* HfCu₂Se₃ [C2/m], temperature: 900, bands: hse06, carriers: holes, doping: 19: strained cells' stresses (r2SCAN) longitudinal elastic stiffness given to AMSET 89 GPa
* SiSe₂O₆ [Pa3̄], (111) facet: r2SCAN+rVV10 surface formation energy 0.95 J m-2